Task: estimate the r2SCAN+D3(BJ)-ATM result for the (001) surface of RbNaCdO2 [C2/c] (7.2 Å film).
Answer: calculated bandgap energy 1.75 eV

Q: What does rMS-RPBEl give for MgLa2SiO6 [I4/m]?
A: The average volume per atom is 11.3 Å^3/atom.